## monoclinic Ga$_2$O$_3$, C$_{O}$, threefold (two tetrahedral Ga neighbors) O site, charge -1, 1 unpaired electron, no free-carrier scattering, 1e20 defects/cm³, averaged over directions
HSE06 (partly with r2SCAN force constants) + T-matrix and Boltzmann transport results
remark: the same calculation in r2SCAN missed its lab check on dopants that give free carriers; leaves out scattering by the defect's spin or reorientation
κ$_L$ (300 K, defect mass perturbation only): 16.2 W m-1 K-1

## orthorhombic rhodium silicide (RhSi) [Pnma], suspended (010)-oriented film, 0.77 nm in thickness,, 5 atomic layers, 300 K, current along [001]
PBEsol on rescaled r2SCAN geometries results
remark: not checked against measurements; functionals differ widely on its moments
ballistic conductance normalised to width: 2.99 G₀/nm
ballistic Landauer conductance per cross-sectional area G/A: 0.301 ×10¹⁵ S/m²
specific ballistic conductance (G/A) divided by its bulk value: 1.25
(σ/τ)/(σ/τ)_bulk at equal constant τ: 0.834